First-principles data

| crystal | symmetry | method | remark | energy above this structure for a polymorph in space group P21/c [eV atom⁻¹] | energy above this structure for a polymorph in space group Pnma [eV atom⁻¹] |
|---|---|---|---|---|---|
| MoCl$_{5}$ | P$\bar{1}$, No. 2 | rev-vdW-DF2 | has imaginary modes; open d shells are described poorly without a U | 0.003 | 0.002 |